Task: estimate the PET-OMat-S (machine-learned potential) result for intermetallic RhPtNi2Cu4 (Fmm2).
Answer: shear modulus (Hill average) 63.43 GPa, Young's modulus (Hill average) 169.9 GPa, highest zone-centre vibration of the computed cell 252.1 cm⁻¹, energy of mixing from PtNiCu2 and RhNiCu2 in the Pmm2 structure 0.841 meV/atom, Poisson's ratio (Hill average) 0.339 and longitudinal speed of sound in a polycrystal 4.827 km/s

Task: estimate the DFT (PBEsol) result for strontium scandium fluoride (SrScF5) (P-1).
Answer: shear modulus (Hill average) 28.03 GPa, Young's modulus (Hill average) 70.53 GPa, Poisson's ratio (Hill average) 0.258, longitudinal speed of sound in a polycrystal 4.907 km/s and transverse speed of sound in a polycrystal 2.801 km/s

Q: What does MACE-MPA-0 (machine-learned potential) give for LuCuOS (R-3m)?
A: The shear modulus (Hill average) is 61.02 GPa, the Young's modulus (Hill average) is 156.0 GPa, the elastic constant C11 is 203.4 GPa, the elastic constant C12 is 91.27 GPa, the elastic constant C13 is 66.34 GPa and the elastic constant C33 is 201.6 GPa.

Task: estimate the Stillinger-Weber (force field) result for Zn5Se4Te (Imm2).
Answer: shear modulus (Hill average) 31.52 GPa, Young's modulus (Hill average) 82.50 GPa, Poisson's ratio (Hill average) 0.309, longitudinal speed of sound in a polycrystal 4.621 km/s, transverse speed of sound in a polycrystal 2.430 km/s and elastic Debye temperature 280.6 K

Task: estimate the DFT (PBEsol) result for potassium sodium cadmium oxide (KNaCdO2) (C2/m).
Answer: shear modulus (Hill average) 20.90 GPa, Young's modulus (Hill average) 52.63 GPa, Poisson's ratio (Hill average) 0.259, longitudinal speed of sound in a polycrystal 3.995 km/s and transverse speed of sound in a polycrystal 2.278 km/s

Task: estimate the DFT (PBEsol) result for Ge3PO4F3 (P1).
Answer: shear modulus (Hill average) 7.52 GPa, Young's modulus (Hill average) 18.09 GPa, Poisson's ratio (Hill average) 0.203, longitudinal speed of sound in a polycrystal 2.450 km/s and transverse speed of sound in a polycrystal 1.497 km/s

Task: estimate the PET-OMAD-S (machine-learned potential) result for CsRbPbZn2S4 (Cm).
Answer: shear modulus (Hill average) 16.72 GPa, Young's modulus (Hill average) 42.08 GPa, highest zone-centre vibration of the computed cell 316.6 cm⁻¹, Poisson's ratio (Hill average) 0.259, longitudinal speed of sound in a polycrystal 3.260 km/s and transverse speed of sound in a polycrystal 1.861 km/s

Q: What does PET-OMAD-S (machine-learned potential) give for AlGeS2 (R-3m)?
A: The shear modulus (Hill average) is 53.91 GPa, the Young's modulus (Hill average) is 128.9 GPa, the elastic constant C11 is 128.7 GPa, the elastic constant C12 is 34.06 GPa, the elastic constant C13 is 24.27 GPa and the elastic constant C33 is 227.9 GPa.

Task: estimate the SevenNet-0+D3(BJ) (machine-learned potential) result for BaHfP2O8 (P-3m1).
Answer: shear modulus (Hill average) 39.69 GPa, Young's modulus (Hill average) 100.2 GPa, elastic constant C11 160.7 GPa, elastic constant C12 78.15 GPa, elastic constant C13 33.50 GPa and elastic constant C33 80.79 GPa

Q: What does PET-OMat-S (machine-learned potential) give for lithium vanadium telluride (LiVTe2) (P6_3/mmc)?
A: The shear modulus (Hill average) is 25.78 GPa, the Young's modulus (Hill average) is 63.90 GPa, the elastic constant C11 is 73.36 GPa, the elastic constant C12 is 23.19 GPa, the elastic constant C13 is 25.55 GPa and the elastic constant C33 is 72.20 GPa.

Task: estimate the MACE-MPA-0+D3(BJ) (machine-learned potential) result for Cd2Zn3S3Se2 (Imm2).
Answer: shear modulus (Hill average) 21.58 GPa, Young's modulus (Hill average) 58.14 GPa, Poisson's ratio (Hill average) 0.347, longitudinal speed of sound in a polycrystal 4.349 km/s, transverse speed of sound in a polycrystal 2.104 km/s and elastic Debye temperature 247.6 K

Task: estimate the PET-OMat-S (machine-learned potential) result for intermetallic ZrTi3Ag2Cu2 (I4mm).
Answer: shear modulus (Hill average) 44.80 GPa, Young's modulus (Hill average) 118.6 GPa, highest zone-centre vibration of the computed cell 274.5 cm⁻¹, energy of mixing from Ti2AgCu and Zr2AgCu in the P4mm structure 18.07 meV/atom, Poisson's ratio (Hill average) 0.324 and longitudinal speed of sound in a polycrystal 4.878 km/s

Task: estimate the MACE-MPA-0 (machine-learned potential) result for RhCu (Pm-3m).
Answer: shear modulus (Hill average) 40.23 GPa, Young's modulus (Hill average) 111.4 GPa, elastic constant C11 163.3 GPa, elastic constant C12 159.5 GPa, elastic constant C44 125.0 GPa and Poisson's ratio (Hill average) 0.385

Task: estimate the SevenNet-l3i5 (machine-learned potential) result for SrHfP2O8 (P-3).
Answer: shear modulus (Hill average) 33.96 GPa, Young's modulus (Hill average) 87.76 GPa, elastic constant C11 153.2 GPa, elastic constant C12 94.56 GPa, elastic constant C13 29.19 GPa and elastic constant C33 82.76 GPa

Q: What does MACE-MPA-0 (machine-learned potential) give for lutetium tantalum oxide (LuTaO4) (I-4m2) (remark: doubtful: the cell is unstable against strain in DFT)?
A: The shear modulus (Hill average) is 48.63 GPa, the Young's modulus (Hill average) is 133.2 GPa, the elastic constant C11 is 327.1 GPa, the elastic constant C12 is 96.85 GPa, the elastic constant C13 is 124.4 GPa and the elastic constant C33 is 207.2 GPa.

Q: What does PET-OMat-S (machine-learned potential) give for rubidium sodium zinc arsenide (RbNaZn2As2) (P-3m1)?
A: The shear modulus (Hill average) is 22.66 GPa, the Young's modulus (Hill average) is 54.84 GPa, the elastic constant C11 is 103.4 GPa, the elastic constant C12 is 26.18 GPa, the elastic constant C13 is 7.63 GPa and the elastic constant C33 is 36.47 GPa.